Simulation summary

## wurtzite gallium(III) nitride [P63mc, No. 186], Cd replacing Ga adjacent to Cd replacing Ga, N↑ − N↓ equivalent to 2 μB at q = 0 and 1 μB at q = -1
DD-r²SCAN results
remark: from an extrapolated curve; such barriers missed their lab check, and real ones can be far lower
classical thermal barrier for hole capture from the 1D configuration-coordinate model, starting charge state -1: 0.13 eV
Marcus barrier height for hole trapping at the defect with charge -1: 0.05 eV

## diamond cubic silicon [Fd-3m, No. 227], C interstitial adjacent to a substitutional B impurity, N↑ − N↓ equivalent to 0 μB at q = +1 and 1 μB at q = 0
HISS results
remark: one vibration describes it poorly; from an extrapolated curve; such barriers missed their lab check, and real ones can be far lower
classical barrier for electron capture at charge state +1 (configuration-coordinate diagram): 0.51 eV

## wurtzite AlN [P63mc], Ga on Al's site next to a vacancy of Al, net spin 2 μB at charge +1 and 3 μB at charge 0
DFT (r2SCAN) results
remark: may be a broken-symmetry spin state; such barriers missed their lab check, and real ones can be far lower
classical thermal barrier for hole capture from the 1D configuration-coordinate model, starting charge state 0: 0.00 eV
Marcus barrier height for hole trapping at the defect with charge 0: 0.00 eV

## beta-silicon nitride, N-site vacancy adjacent to Al replacing Si, 3-coordinate N site, mean N–Si bond length 1.73 Å, spin-only moments 1 μB (charge +1) and 0 μB (charge 0)
hybrid DFT (HSE06) results
remark: one charge is never the lowest (negative U); such barriers missed their lab check, and real ones can be far lower
classical thermal barrier for hole capture from the 1D configuration-coordinate model, starting charge state 0: 0.15 eV

## monoclinic hafnium dioxide [P21/c, No. 14], H interstitial adjacent to an O-site vacancy, 3-coordinate O site, mean O–Hf bond length 2.08 Å, spin-only moments 0 μB (charge +3) and 1 μB (charge +2)
hybrid DFT (HSE06) results
remark: one charge is never the lowest (negative U); the pair isn't bound at some charges; such barriers missed their lab check, and real ones can be far lower
classical barrier for electron capture at charge state +3 (configuration-coordinate diagram): 0.21 eV
Marcus-theory energy barrier to electron capture, initial charge +3: 0.16 eV

## sapphire (aluminium oxide), Re replacing Al, N↑ − N↓ equivalent to 3 μB at q = +1 and 2 μB at q = 0
HISS results
remark: from an extrapolated curve; such barriers missed their lab check, and real ones can be far lower
classical barrier for electron capture at charge state +1 (configuration-coordinate diagram): 2.09 eV

## bixbyite In2O3 [Ia-3], Re on In's site, on the In site with 6 O neighbours at a mean 2.19 Å, net spin 1 μB at charge +3 and 2 μB at charge +2
HISS results
remark: the host also self-traps holes; from an extrapolated curve; such barriers missed their lab check, and real ones can be far lower
classical thermal barrier for hole capture from the 1D configuration-coordinate model, starting charge state +2: 0.14 eV

## hexagonal lanthanum(III) oxide, Cu replacing La, N↑ − N↓ equivalent to 2 μB at q = +2 and 1 μB at q = +1
hybrid DFT (HSE06) results
remark: it has rearranged away from the named sites; the same atoms are lower as another defect; the host also self-traps holes; from an extrapolated curve; such barriers missed their lab check, and real ones can be far lower
classical thermal barrier for hole capture from the 1D configuration-coordinate model, starting charge state +1: 0.06 eV
Marcus barrier height for hole trapping at the defect with charge +1: 0.06 eV

## Cu2O (dicopper oxide) [Pn-3m, No. 224], Cl replacing O, spin-polarized, total moment 1 μB at charge state 0 and 0 μB at charge state -1, not the lowest-energy structure but a metastable one at charge state -1
hybrid DFT (HSE06) results
remark: it has rearranged away from the named sites; one charge is never the lowest (negative U); from an extrapolated curve; such barriers missed their lab check, and real ones can be far lower
classical thermal barrier for hole capture from the 1D configuration-coordinate model, starting charge state -1: 2.34 eV

## zinc-blende GaSb [F-43m], Ni on Ga's site, net spin 2 μB at charge -1 and 1 μB at charge -2
hybrid DFT (HSE06) results
remark: from an extrapolated curve; such barriers missed their lab check, and real ones can be far lower
classical thermal barrier for hole capture from the 1D configuration-coordinate model, starting charge state -2: 0.51 eV

## wurtzite zinc(II) oxide, Ni replacing Zn, N↑ − N↓ equivalent to 3 μB at q = +1 and 2 μB at q = 0
hybrid DFT (HSE06) results
remark: from an extrapolated curve; such barriers missed their lab check, and real ones can be far lower
classical barrier for electron capture at charge state +1 (configuration-coordinate diagram): 0.09 eV
classical thermal barrier for hole capture from the 1D configuration-coordinate model, starting charge state 0: 0.01 eV

## HfSiO4 [I41/amd], Zn on Hf's site, net spin 2 μB at charge +2 and 1 μB at charge +1
hybrid DFT (HSE06) results
remark: the same atoms are lower as another defect; such barriers missed their lab check, and real ones can be far lower
classical thermal barrier for hole capture from the 1D configuration-coordinate model, starting charge state +1: 0.24 eV